{"formula": "Ba3GaO", "sg": "Pm-3m, cubic", "xc": "r²SCAN", "bulk modulus B [GPa]": 36}
{"formula": "MoSi2N4", "sg": "P6_3/mmc, hexagonal", "xc": "r²SCAN", "bulk modulus B [GPa]": 109}
{"formula": "SnTaO4", "sg": "C2/c, monoclinic", "xc": "r²SCAN", "bulk modulus B [GPa]": 135}
{"formula": "AgHg2InS4", "sg": "I-42m, tetragonal", "xc": "r²SCAN", "bulk modulus B [GPa]": 59}
{"formula": "WIr", "sg": "P4/mmm", "xc": "r²SCAN", "bulk modulus B [GPa]": 363}
{"formula": "Nb2Be17", "sg": "P63/mmc", "xc": "r²SCAN", "bulk modulus B [GPa]": 143, "measured": "Nb2Be17 (hR19, R-3m): bulk modulus 141 GPa"}
{"formula": "KBaTaNb4O9", "sg": "P4mm, tetragonal", "xc": "r²SCAN", "bulk modulus B [GPa]": 200}
{"formula": "SiC", "sg": "P3m1, trigonal", "xc": "r²SCAN", "bulk modulus B [GPa]": 220, "measured": "SiC (cubic, F-43m): bulk modulus 225 GPa"}
{"formula": "TaIr5Zn2", "sg": "I4/mmm, tetragonal", "xc": "PBEsol", "bulk modulus B [GPa]": 277}
{"formula": "Pt5Cu2Si", "sg": "Pbam, orthorhombic", "xc": "r²SCAN", "bulk modulus B [GPa]": 231}
{"formula": "HoScOs4", "sg": "P6_3mc, hexagonal", "xc": "r²SCAN", "bulk modulus B [GPa]": 240}
{"formula": "Sr10Co4N9", "sg": "P4/n, tetragonal", "xc": "r²SCAN", "bulk modulus B [GPa]": 55}
{"formula": "Ni2Ir5Pt2", "sg": "P-3m1, trigonal", "xc": "r²SCAN", "bulk modulus B [GPa]": 292}
{"formula": "AgCuAl2Te4", "sg": "I-4, tetragonal", "xc": "r2SCAN+rVV10", "bulk modulus B [GPa]": 54}
{"formula": "Ba4IrO6", "sg": "R-3c, rhombohedral", "xc": "r²SCAN", "bulk modulus B [GPa]": 88}
{"formula": "Hf9Si8N16", "sg": "P-31m, trigonal", "xc": "r²SCAN", "bulk modulus B [GPa]": 172}